nitrogen substituting for oxygen near the interface of amorphous SiO2 on amorphous InGaZnO4, 5.5 Å into the amorphous SiO2 from interface 1, at a site bonded to 2 Si; r2SCAN meta-GGA (remark: one site in one model; the same calculation in HSE06 missed its lab check); effective Hubbard correlation energy U of the defect at charge 0 1.93 eV
β-Si3N4 [P63/m], C on Si's site next to Hf on Si's site, charge +1, spin 1/2, about C1 symmetry, nucleus: Si with 4 N at 1.73 Å, 1.73 Å from the atom with the most spin; HSE06 hybrid DFT (remark: the isotropic part lacks core polarization); weakest principal silicon-29 hyperfine coupling 30.0 MHz; ²⁹Si principal hyperfine coupling constant (intermediate in magnitude) 30.9 MHz; ²⁹Si principal hyperfine coupling constant of largest magnitude 32.2 MHz